First-principles data

| formula | case | functional | remark | result |
|---|---|---|---|---|
| adsorbate-free Al(111) surface | ordered monolayer of the amine C12H27N (R-NH2 → RNH2*, R = dodecyl), 4.84 molecules per nm², 1 per cell | rev-vdW-DF2 | - | tail gauche bond count 0 per cell; mean number of adsorbate–substrate bonds 1 per molecule; bond distance between the adsorbate N and the surface Al 2.15 Å |
| bare Pt(111) | ordered monolayer of the sulfonic acid C8H18O3S (R-SO3H → RSO3* + ½ H2, R = octyl), 4.28 molecules per nm², 2 per cell | rev-vdW-DF2 | includes a rearrangement of the surface | tail gauche bond count 0 per cell; mean number of adsorbate–substrate bonds 2.5 per molecule; mean d(O_mol–Pt_surf) 2.23 Å |
| adsorbate-free Rh(111) surface | ordered monolayer of the alcohol C10H5F17O (R-OH → RO* + ½ H2, R = 1H,1H,2H,2H-perfluorodecyl), 3.22 molecules per nm², 2 per cell | rev-vdW-DF2 | - | tail gauche bond count 0 per cell; mean number of adsorbate–substrate bonds 2.5 per molecule; mean d(O_mol–Rh_surf) 2.13 Å |